RPBE//r²SCAN+rVV10 run on (2×1) Si(100) with F on every dimer atom, one each, etch step (*Ge)(*Si)SiF2 + HF(g) → (*Si)SiF3 + *GeH (HF breaking the Si-Ge back bond; once the site has reacted with 1 F2; Ge in place of one of the site's Si neighbours), lateral cell area of 1.18 nm² (remark: not checked against measurements) finished: adsorption energy of the reactant in the initial state, negative when bound = 0.06 eV, product energy with respect to the separated reactants = -0.60 eV
r²SCAN+rVV10 run on amorphous SiO2 with a surface OH density of 4.1 nm⁻², etch step (*O)Si(OH)3 + H3PO4(g) → *OH + Si(OH)3(OPO(OH)2)(g) (H3PO4 breaking the last Si-O back bond; once the site has reacted with 2 H2O), initial coordination shell of the reacting Si: 4 O at 1.61, 1.61, 1.63 and 1.65 Å, scissile bond 1.63 Å, supercell area 1.45 nm² (remark: not checked against measurements; one patch of a glass that a learned potential made; one site of one small amorphous model; the surface is metastable, as it has a lower form) finished: energy of adsorption before reaction (negative = favourable) = -1.69 eV, overall reaction energy (isolated reactants to isolated products) = 0.38 eV, ΔE (separated reactants → adsorbed products) = -0.82 eV, energy required to desorb the volatile reaction product = 1.20 eV
rev-vdW-DF2//r²SCAN+rVV10 run on otherwise H-covered Si(001) with a (2×1) reconstruction, reaction SiH2Cl2(g) → SiH2Cl* + Cl* (dissociative adsorption; SiH2Cl goes to the Si atom and Cl to the Ge atom) at neighbouring atoms of two dimers in one row (bare Si and bare Ge), 2.36 nm² slab cell (remark: not checked against measurements) finished: ΔE_ads before reaction (negative if bound) = -0.40 eV, E_rxn (product vs. separated reactants) = -1.92 eV, reaction energy relative to the separated reactants, product at the best site found = -2.33 eV
HSE06-D3(BJ)//r²SCAN+rVV10 with a ωB97M-V cluster correction run on Ge(100)-(2×1), with one H on each dimer atom, etch step (*Ge)2(*GeH)GeH + HBr(g) → (*Ge)2GeHBr + *GeH2 (HBr breaking the Ge-Ge dimer bond), 1.28 nm² cell (remark: not checked against measurements) finished: energy of adsorption before reaction (negative = favourable) = -0.17 eV, energy of reaction (infinitely separated reactants to product) = -0.78 eV